Relaxed structures from a DFT study of Y on Al's site next to interstitial N in AlN (P63mc)

They can include metastable forms, forms that only their symmetry keeps from distorting, and reference structures, such as a clean host or a free molecule. Many lattices were held, and may come from another functional. Learned potentials proposed many of the starting structures, and made any amorphous part.

A supercell with the defect (79 Al, 81 N and 1 Y atoms, charge -3), relaxed in r2SCAN:
161
Lattice="-12.4285 0 0 6.2142 -5.3817 9.9579 -1.5536 13.4542 0" pbc="T T T"
Al -3.111 1.795 0.039
Al -10.869 4.486 0.016
Al -7.772 4.473 0.013
Al -1.565 4.49 0.035
Al -12.436 7.165 0.022
Al -9.317 7.163 0.007
Al -3.103 7.174 0.015
Al -1.583 9.847 0.048
Al -3.106 12.543 0.013
Al -4.652 4.511 0.066
N -6.239 6.898 1.772
N -8.03 10.018 1.817
N -4.461 10.012 1.772
N -10.886 -0.893 1.866
N -4.673 -0.91 1.901
N -1.521 -0.862 1.905
N -7.816 -0.841 1.878
N -9.345 1.796 1.865
N -6.211 1.786 1.9
N -3.105 1.78 1.928
N 0.006 1.804 1.885
N -7.791 4.419 1.906
N -10.874 4.49 1.914
N -4.636 4.471 1.94
N -1.552 4.465 1.925
N -3.047 7.133 1.859
N -9.32 7.175 1.909
N 0.012 7.161 1.917
N -1.569 9.844 1.926
N -10.947 9.868 1.887
Al -10.882 0.89 2.46
Al -7.791 0.925 2.465
Al -4.665 0.881 2.495
Al -1.533 0.904 2.491
Al -9.337 3.567 2.489
Al -6.19 3.587 2.501
Al -3.114 3.579 2.527
Al 0.001 3.585 2.492
Al -7.772 6.208 2.479
Al -10.87 6.282 2.511
Al -1.555 6.269 2.502
Al -9.403 8.999 2.481
Al -0.042 8.967 2.506
Al -1.549 11.632 2.486
Al -10.897 11.665 2.461
Al -7.841 11.714 2.482
Al -4.615 11.687 2.478
Y -6.211 8.95 2.602
Al -4.644 6.364 2.68
Al -3.191 8.905 2.674
N -4.659 8.055 3.762
N -3.1 -1.854 4.373
N -9.322 -1.784 4.381
N -6.266 -1.753 4.391
N 0.068 -1.74 4.39
N -4.66 0.843 4.398
N -7.796 0.899 4.371
N -1.527 0.85 4.394
N 1.565 0.928 4.373
N -6.238 3.488 4.399
N -3.064 3.473 4.419
N -9.317 3.606 4.389
N 0 3.589 4.395
N -7.72 6.293 4.369
N -1.564 6.277 4.393
N 1.569 6.288 4.408
N -9.351 8.987 4.385
N 0.074 8.975 4.4
N -4.625 5.918 4.56
N -2.801 9.111 4.559
Al -3.23 7.238 4.891
Al -4.653 -0.97 4.976
Al -1.539 -0.962 4.968
Al -7.797 -0.868 4.982
Al 1.579 -0.852 4.975
Al -6.229 1.729 4.981
Al -3.084 1.709 4.981
Al -9.319 1.82 4.968
Al -0.001 1.794 4.978
Al -7.728 4.497 4.966
Al -1.577 4.488 4.981
Al 1.552 4.494 4.978
Al -9.271 7.193 4.971
Al -6.034 7.194 4.956
Al -0.019 7.189 4.973
N -6.426 9.091 4.991
Al -4.598 9.688 4.956
Al 1.564 9.875 4.992
Al -4.651 4.254 5.068
Al -7.933 9.968 5.135
Al -1.373 9.96 5.069
N -3.047 -3.584 6.903
N 3.098 -3.58 6.897
N -7.791 -0.876 6.884
N -4.666 -0.923 6.885
N -1.538 -0.917 6.872
N 1.568 -0.881 6.874
N -3.104 1.747 6.876
N -6.22 1.758 6.882
N 0.001 1.794 6.883
N 3.11 1.801 6.856
N -7.763 4.47 6.864
N -1.559 4.469 6.889
N 1.547 4.484 6.88
N -6.194 7.106 6.901
N -9.307 7.185 6.876
N -3.117 7.174 6.861
N 0 7.183 6.873
N -6.355 -3.504 7.025
N 0.076 -3.547 6.964
N -4.661 4.376 6.957
Al -6.252 8.983 7.184
Al -4.646 6.231 7.426
Al -1.573 6.29 7.429
Al 1.557 6.291 7.443
Al -3.073 8.969 7.43
Al -6.242 -1.751 7.531
Al -3.096 -1.823 7.46
Al 0.023 -1.772 7.506
Al 3.103 -1.79 7.492
Al -7.782 0.9 7.479
Al -4.661 0.871 7.474
Al -1.553 0.867 7.455
Al 1.568 0.903 7.462
Al -3.098 3.537 7.486
Al -6.236 3.552 7.498
Al -0.005 3.589 7.49
Al 3.114 3.589 7.451
Al -7.747 6.267 7.463
Al 0.018 8.964 7.508
Al 3.066 8.964 7.533
N -4.676 -4.487 9.293
N -1.577 0.871 9.333
N 1.578 0.889 9.33
N 3.115 3.569 9.322
N -1.557 6.297 9.33
N 1.551 6.302 9.325
N -1.54 -4.479 9.356
N 1.564 -4.489 9.4
N 4.638 -4.495 9.414
N -6.22 -1.765 9.414
N -3.112 -1.79 9.365
N 0.013 -1.774 9.399
N 3.105 -1.795 9.389
N -4.664 0.892 9.375
N 4.666 0.886 9.362
N -6.243 3.566 9.386
N -3.12 3.558 9.365
N -0.011 3.585 9.409
N -7.782 6.256 9.369
N -4.655 6.257 9.354
Al -6.201 -3.597 9.916
Al -3.131 -3.608 9.891
Al 0.001 1.733 9.925
Al -4.682 4.473 9.949
Al -1.604 4.513 9.942
Al 1.595 4.506 9.921
Al -6.217 7.185 9.895
Al -3.119 7.181 9.931
Al 0 -3.585 9.957
Al -0.004 7.162 9.955
